Calculated properties

orthorhombic MoTi2Ge6 (201) surface in C222, orthorhombic by r²SCAN -> specific surface energy 1.41 J/m2
orthorhombic BiAsS3 (201) surface in Pna21, orthorhombic by r²SCAN -> specific surface energy 0.30 J/m2
rhombohedral Mo2NbTi2 (10-11) surface in R-3m, rhombohedral by r²SCAN -> specific surface energy 2.62 J/m2
pyrochlore lutetium titanate (210) surface in Fd-3m, cubic by r²SCAN -> specific surface energy 1.64 J/m2
orthorhombic CuIrHf (112) surface in Imma, orthorhombic by r²SCAN -> specific surface energy 2.23 J/m2
rhombohedral AlCuP2S6 (0001) surface in R3, rhombohedral by r2SCAN+rVV10 -> specific surface energy 0.16 J/m2
monoclinic Cd7ZrSb16 (11-1) surface in C2, monoclinic by r²SCAN -> specific surface energy 0.33 J/m2
CsSCN in Pnma, (110) surface by r2SCAN+rVV10 -> specific surface energy 0.26 J/m2
Ba3Nb2O8 in R-3, (10-11) surface by r²SCAN -> specific surface energy 0.61 J/m2
tetragonal Bi2TlAu2 (113) surface in P4/nmm, tetragonal by r2SCAN+rVV10 (remark: perhaps lowered by a distortion) -> specific surface energy 0.43 J/m2
orthorhombic RuGd3O7 (101) surface in Cmcm, orthorhombic by r2SCAN+rVV10 -> specific surface energy 1.41 J/m2
monoclinic ZnCu2SiTeSe3 (010) surface in Cm, monoclinic by r²SCAN -> specific surface energy 0.49 J/m2
Ho5ZnIn4 in P4/mmm, (111) surface by r²SCAN -> specific surface energy 1.08 J/m2
Cu2ZnSiTe2Se2 in C2, (20-1) surface by r2SCAN+rVV10 (remark: may be polar) -> specific surface energy 0.57 J/m2
orthorhombic Ba5B3O9Cl (011) surface in C2221, orthorhombic by r²SCAN -> specific surface energy 0.76 J/m2
tetragonal AlU8Sb8Te7 (001) surface in I4mm, tetragonal by r2SCAN+rVV10 -> specific surface energy 0.52 J/m2
Pd3Pb2As in Cmc21, (310) surface by r²SCAN -> specific surface energy 0.76 J/m2
cubic SnPdMgLi (210) surface in F-43m, cubic by r²SCAN -> specific surface energy 1.00 J/m2
Li3SbS4 in Pmn21, (230) surface by r²SCAN -> specific surface energy 0.26 J/m2
tetragonal GaCo4Fe3 (100) surface in P4/mmm, tetragonal by r²SCAN -> specific surface energy 2.50 J/m2
Fe3CoGa in Cm, (20-1) surface by r2SCAN+rVV10 -> specific surface energy 2.31 J/m2
tetragonal Mn2YGe2 (103) surface in I4/mmm, tetragonal by r²SCAN -> specific surface energy 1.01 J/m2
orthorhombic AlBiO3 (101) surface in Pcca, orthorhombic by r²SCAN -> specific surface energy 0.60 J/m2
Sc2Ir3Al in P-3m1, (0001) surface by r²SCAN -> specific surface energy 2.46 J/m2
tetragonal Y4GeSe3 (001) surface in I4/mmm, tetragonal by GGA-PBEsol -> specific surface energy 0.70 J/m2
monoclinic Mo2LaKO8 (110) surface in C2/m, monoclinic, a different cut by r2SCAN+rVV10 -> specific surface energy 0.66 J/m2
Cu2CdSnTe2S2 in C2, (111) surface by r²SCAN (remark: may be polar) -> specific surface energy 0.39 J/m2
cubic ruthenium ditelluride (201) surface in Pa-3, cubic by r²SCAN -> specific surface energy 1.17 J/m2
triclinic Pd13Te2 (113) surface in P-1, triclinic by r²SCAN -> specific surface energy 1.19 J/m2
orthorhombic CsSbTeO6 (011) surface in Imma, orthorhombic by r²SCAN -> specific surface energy 0.95 J/m2
rhombohedral Ru3V2Ge2 (11-20) surface in R3m, rhombohedral by r²SCAN -> specific surface energy 2.27 J/m2
orthorhombic ZnNdCsTe3 (041) surface in Cmcm, orthorhombic by r²SCAN -> specific surface energy 0.28 J/m2